Calculations on NH2NH* → NHNH* + H* on Ru(0001) already carrying 11.8 × 10¹⁴ O adatoms/cm² (A = 1.02 nm²) with harmonic transition-state theory on RPBE//rev-vdW-DF2 yield a log10 of the forward rate constant in s⁻¹ (200 °C) of -2.8, a log10 of the forward rate constant in s⁻¹ (300 °C) of 0.0, a log10 of the forward rate constant in s⁻¹ (400 °C) of 2.0 and a log10 of the backward rate constant in s⁻¹ (300 °C, per site at unit coverages) of 7.1.
With harmonic transition-state theory on rev-vdW-DF2, we obtain for the reaction BH* → B* + H* on Cu(111) (remark: this method missed its lab check on barriers) a log10 of the forward rate constant in s⁻¹ (200 °C) of -0.4, a log10 of the forward rate constant in s⁻¹ (300 °C) of 1.9, a log10 of the forward rate constant in s⁻¹ (400 °C) of 3.5 and a log10 of the backward rate constant in s⁻¹ (300 °C, per site at unit coverages) of 10.3.
With harmonic transition-state theory on r2SCAN+rVV10//rev-vdW-DF2, we obtain for the reaction TiCp(NH)Cl3* → TiCp(NH)Cl2* + Cl* on N/Ti-terminated TiN(100) (remark: the same calculation in rev-vdW-DF2 missed its lab check on barriers) a log10 of the forward rate constant in s⁻¹ (200 °C) of 7.4, a log10 of the forward rate constant in s⁻¹ (300 °C) of 8.4, a log10 of the forward rate constant in s⁻¹ (400 °C) of 9.1 and a log10 of the backward rate constant in s⁻¹ (300 °C, per site at unit coverages) of 8.5.
With harmonic transition-state theory on optB88-vdW//rev-vdW-DF2, we obtain for the reaction CHNH2* → CHNH* + H* on Al/Co-terminated CoAl(110) (remark: the same calculation in rev-vdW-DF2 missed its lab check on barriers) a log10 of the forward rate constant in s⁻¹ (200 °C) of 6.3, a log10 of the forward rate constant in s⁻¹ (300 °C) of 7.5, a log10 of the forward rate constant in s⁻¹ (400 °C) of 8.4 and a log10 of the backward rate constant in s⁻¹ (300 °C, per site at unit coverages) of -2.6.